Calculated properties

According to DFT (r2SCAN), PuSi2 (space group P6/mmm, hexagonal) (remark: not the ground state; doubtful: the cell isn't fully relaxed) has a lowest optical phonon at the zone centre (negative if imaginary) of 93.73 cm⁻¹.

According to DFT (r2SCAN), AuIn2 (space group Pnma) (-1% biaxial strain in the (001) plane) has a longest distance from Au to its first shell of neighbours of 3.145 Å and a strain normal to the (001) plane of 0.838 %.

According to DFT-PBEsol, Rh3Co2 (space group Cmmm) has a density of states within about 0.2 eV of the Fermi level of 1.329 states/eV per atom, a spin polarisation near the Fermi level of 6.02 %, a shear modulus (Hill average) of 125.8 GPa, a Young's modulus (Hill average) of 324.2 GPa, a largest spin moment on one atom of 1.763 μB and a Poisson's ratio (Hill average) of 0.288.

At the MGGAC level, RuMnPt3Ni (space group P4mm) (at 2 GPa) (remark: doubtful) shows a net moment of 0.7 μB/atom.

According to DFT (r2SCAN), Mg2Cd3ZnS6 (space group P2/m, monoclinic) (-1% uniaxial strain along [001]) has a volume of 19 Å³/atom.

According to DFT (r2SCAN), Sr2Cu2O5 (space group Pbam, orthorhombic) (+1.2% uniaxial strain along [100]) has a longest distance from Cu to its first shell of neighbours of 2.098 Å and a mean transverse strain of -0.310 %.

According to hybrid DFT (HSE06), W2Ta3Ni (space group Cm, monoclinic) (on the lattice of W2Mo3Ni) has a calculated band gap of 0.0 eV.

At the hybrid DFT (HSE06) level, SbFeO3 (space group Pnma, orthorhombic) (remark: not the ground state) shows a net moment of 1.0 μB/atom.

According to DFT-PBEsol, Hf3CoNi2Si3 (space group P3m1, trigonal) (+4.5% uniaxial strain along [0001]) has a calculated band gap of 0.0 eV.

According to WC, Ru7Pt (space group Fmm2) (-1% uniaxial strain along [010]) has a density of states within about 0.2 eV of the Fermi level of 0.876 states/eV per atom.

According to DFT (r2SCAN), CaPb2Te3 (space group Immm, orthorhombic) has a hole mass (harmonic mean over directions) of 0.183 m_e.

According to DFT (r2SCAN), LiOsP2O6 (space group R3m, rhombohedral) (remark: doubtful: it includes the strain energy of another functional's geometry) has an energy of formation of -1.4 eV/atom.

According to vdW-DF3-opt1, CaK2Se2 (space group P-3m1) (remark: doubtful: it includes the strain energy of another functional's geometry) has an energy of formation of -1.4 eV/atom.

At the DFT-PBEsol level, Al3GaO4 (space group C2, monoclinic) (remark: doubtful) shows a mean electron mass of 0.87 m_e.

According to TPSS, OF2 (space group Pnma, orthorhombic) has a calculated smallest direct gap of 2.936 eV.

According to DFT (r2SCAN), KScHfTiO6 (space group F-43m, cubic) (remark: doubtful) has a hole mass (harmonic mean over directions) of 1.091 m_e.